[DFT-r2SCAN] Cu₄Ca₂GeSb₃ (P-4m2, No. 115): imaginary part of the interband dielectric function at 0.5 eV = 98, imaginary part of the interband dielectric function at 0.75 eV = 29, imaginary part of the interband dielectric function at 1 eV = 20, imaginary part of the interband dielectric function at 1.25 eV = 13, imaginary part of the interband dielectric function at 1.5 eV = 7.7, imaginary part of the interband dielectric function at 2 eV = 11
[DFT-r2SCAN] Pt₂Zn₂O₇ (Fd-3m, No. 227): imaginary part of the interband dielectric function at 3 eV = 0.51, imaginary part of the interband dielectric function at 5 eV = 8.7
[DFT-r2SCAN] Cu₂Sc₃ (P4/mbm, No. 127): imaginary part of the interband dielectric function at 3 eV = 7.7, imaginary part of the interband dielectric function at 5 eV = 5.1
[DFT-r2SCAN] InAuPt (Pmc2₁, No. 26): imaginary part of the interband dielectric function at 3 eV = 9.0, imaginary part of the interband dielectric function at 5 eV = 6.6
[DFT-r2SCAN] RuPdGaAl (Pmmm): imaginary part of the interband dielectric function at 3 eV = 11, imaginary part of the interband dielectric function at 5 eV = 7.3
[DFT-r2SCAN] GaNi₄La₂Ge₃ (P-4m2, No. 115): imaginary part of the interband dielectric function at 3 eV = 11, imaginary part of the interband dielectric function at 5 eV = 8.5
[DFT-r2SCAN] Al₆Ga₃Ag₂ (R-3m, No. 166): imaginary part of the interband dielectric function at 0.5 eV = 175, imaginary part of the interband dielectric function at 0.75 eV = 140, imaginary part of the interband dielectric function at 1 eV = 102, imaginary part of the interband dielectric function at 1.25 eV = 71, imaginary part of the interband dielectric function at 1.5 eV = 58, imaginary part of the interband dielectric function at 2 eV = 22
[DFT-r2SCAN] LaCuZn2Ga (Imm2): imaginary part of the interband dielectric function at 0.5 eV = 67, imaginary part of the interband dielectric function at 0.75 eV = 54, imaginary part of the interband dielectric function at 1 eV = 38, imaginary part of the interband dielectric function at 1.25 eV = 26, imaginary part of the interband dielectric function at 1.5 eV = 18, imaginary part of the interband dielectric function at 2 eV = 17
[DFT-r2SCAN] In₄MgBa₅ (P4/mmm, No. 123): imaginary part of the interband dielectric function at 3 eV = 4.7, imaginary part of the interband dielectric function at 5 eV = 3.0
[DFT-r2SCAN] AgCuSr (I-4m2, No. 119): imaginary part of the interband dielectric function at 0.5 eV = 47, imaginary part of the interband dielectric function at 0.75 eV = 27, imaginary part of the interband dielectric function at 1 eV = 25, imaginary part of the interband dielectric function at 1.25 eV = 19, imaginary part of the interband dielectric function at 1.5 eV = 16, imaginary part of the interband dielectric function at 2 eV = 13
[DFT-r2SCAN] AlIn₄Mg₃Sr₂ (P-4m2, No. 115): imaginary part of the interband dielectric function at 0.5 eV = 37, imaginary part of the interband dielectric function at 0.75 eV = 23, imaginary part of the interband dielectric function at 1 eV = 25, imaginary part of the interband dielectric function at 1.25 eV = 22, imaginary part of the interband dielectric function at 1.5 eV = 22, imaginary part of the interband dielectric function at 2 eV = 21
[DFT-r2SCAN] PtPdCa₂ (Fm-3m, No. 225): imaginary part of the interband dielectric function at 3 eV = 5.0, imaginary part of the interband dielectric function at 5 eV = 3.7
[DFT-r2SCAN] Pd₄LaAs₂ (Cmmm, No. 65): imaginary part of the interband dielectric function at 0.5 eV = 41, imaginary part of the interband dielectric function at 0.75 eV = 33, imaginary part of the interband dielectric function at 1 eV = 27, imaginary part of the interband dielectric function at 1.25 eV = 20, imaginary part of the interband dielectric function at 1.5 eV = 17, imaginary part of the interband dielectric function at 2 eV = 15
[DFT-r2SCAN] SnZnPt₆ (P4/mmm, No. 123): imaginary part of the interband dielectric function at 3 eV = 15, imaginary part of the interband dielectric function at 5 eV = 7.7
[DFT-r2SCAN] RhRu₂Ti₃ (P4/mmm, No. 123): imaginary part of the interband dielectric function at 0.5 eV = 43, imaginary part of the interband dielectric function at 0.75 eV = 34, imaginary part of the interband dielectric function at 1 eV = 25, imaginary part of the interband dielectric function at 1.25 eV = 22, imaginary part of the interband dielectric function at 1.5 eV = 20, imaginary part of the interband dielectric function at 2 eV = 28
[DFT-r2SCAN] Al₅ZnPd₆ (Immm, No. 71): imaginary part of the interband dielectric function at 0.5 eV = 14, imaginary part of the interband dielectric function at 0.75 eV = 3.8, imaginary part of the interband dielectric function at 1 eV = 1.7, imaginary part of the interband dielectric function at 1.25 eV = 0.99, imaginary part of the interband dielectric function at 1.5 eV = 0.68, imaginary part of the interband dielectric function at 2 eV = 1.1